formula, system, method, remark, 0/-1 trap level above the In₀.₅Ga₀.₅As valence band edge [eV]
"As dangling bond (backed by one As, one Ga and one In) with added Cl near the interface of Al₂O₃ on As-terminated In₀.₅Ga₀.₅As(001)", "1.3 Å inside In₀.₅Ga₀.₅As from interface 2, where its bottom As-terminated (001) surface meets Al₂O₃", TASK, one site in one model; a lower structure may be missing; the passivant also bonds to other atoms; the passivant doesn't stay bonded at the defect; the defect moves or rebonds away from this site; a nearby site is lower; a lower state of another sort isn't counted; the same calculation in HSE06 missed its lab check, 0.15